Simulation summary

compound	symmetry	functional	result
indium chromium tin chloride (InCrSnCl₆)	P312	r²SCAN+U+rVV10 shifted to the HSE06 gap	refractive index at 589 nm (E ⊥ c) 2.39; n (E ∥ c, λ = 589 nm) 2.37
CsFeCl₃·2H₂O	Pcca	r²SCAN+U	θCW -5.0 K
Sc4MgNi	F-43m	DFT (r2SCAN)	bulk modulus 66 GPa
As6 Hf4 O24 Sr1	R3̄	DFT (r2SCAN)	2p-projected electron count per O site in the occupied bands 5.0; normalized first moment of the occupied O 2p projected density of states about the VBM -1.99 eV
Sr2YHfO6	P21/c	DFT (r2SCAN)	EFG Vzz (Sr) -4.16 ×10²¹ V/m²; strontium electric field gradient (EFG) asymmetry parameter 0.08; absolute value of eQV_zz/h at the strontium nucleus 30.7 MHz; Sr NQR frequency ν_NQR (highest line) 5.12 MHz; EFG Vzz (Y) 2.78 ×10²¹ V/m²; yttrium electric field gradient (EFG) asymmetry parameter 0.69
Sm-Pd-Ga compound SmPdGa	Pnma	DFT (r2SCAN)	stiffness matrix element C11 122 GPa; stiffness matrix element C12 63.3 GPa; stiffness matrix element C13 76.2 GPa; stiffness matrix element C22 158 GPa; stiffness matrix element C23 95.6 GPa; stiffness matrix element C33 137 GPa
copper rhodium fluoride (CuRhF₅)	C2/c	r²SCAN+U+rVV10	E_form -1.71 eV/atom
Ruddlesden–Popper NaNdTiO₄	P4/nmm	DFT (r2SCAN)	energy offset between the first and second valence bands 0.00 eV
InAlSe2	C2/c	r²SCAN+rVV10 shifted to the HSE06 gap	n (E ∥ c, λ = 589 nm) 3.16; n(589 nm) for E ⊥ bc 3.21; refractive index at 589 nm for light polarized along b 3.26
Ti-Co-Ir-Sn compound TiCoIrSn	F4̄3m	DFT (r2SCAN)	magnetization 0.38 T
lithium chromium hydride (Li₆CrH₈)	Fm3̄m	DFT (r2SCAN)	E_form -0.36 eV/atom
cesium promethium yttrium sulfide (Cs₃Pm₂YS₆)	C2/m	r²SCAN+rVV10 shifted to the HSE06 gap	zero-frequency electronic refractive index 2.17; high-frequency dielectric constant 4.73; index of refraction at 589 nm 2.28; static electronic birefringence 0.066; birefringence Δn at 589 nm 0.083; V-number 14
La2Al4O9	Pbam	DFT (r2SCAN)	bulk modulus −V(∂P/∂V) 136 GPa
ReSi2O3(PO4)3	P-1	DFT (r2SCAN)	E_form -2.37 eV/atom
K2AcPuTe4	P2/m	hybrid DFT (HSE06)	theoretical minimum direct energy gap 2.24 eV
lanthanum ruthenium antimonide (LaRuSb₂)	P4/nmm	r²SCAN+rVV10	mean atomic volume 25.0 A^3/atom